With DFT (r2SCAN), we obtain for AuCuAl2Te4 (C2) a calculated band gap E_g of 1.2 eV.
Calculations on SrY2F8 (C2/m) with LDA (VWN) yield a calculated band gap E_g of 6.9 eV.
Calculations on the TiVO4 (0 1 0) surface (Imm2) (5.6 Å thick) with HSEsol yield a calculated band gap E_g of 1.7 eV.
With DFT (PBEsol), we obtain for the Au2GaSn2 (1 1 0) surface (Cmc21) (8.1 Å thick) a calculated band gap E_g of 0.0 eV.
Calculations on the (11-20) surface of AuSb (R-3m) (4.1 Å film) with DFT (r2SCAN) yield a calculated band gap E_g of 0.0 eV.
With hybrid DFT (HSE06), we obtain for a (10-11) film of yttrium disilicide (around 8 Å in thickness) a calculated band gap E_g of 0.0 eV.
With HSE12, we obtain for yttrium orthoaluminate (Pnma) a calculated band gap E_g of 8.0 eV.
Calculations on the PdSeI2 (1 0 0) surface (P-1) (12.3 Å thick) with DFT (r2SCAN) yield a calculated band gap E_g of 0.3 eV.